Calculated properties

compound & case & functional & net spin moment of the cell [μB] & largest spin moment on one atom [μB] \\
\hline
wurtzite-derived BeSiN₂ & Ir_Be, 1 of 8 replaced & DFT-PBEsol & 3 & 1.214 \\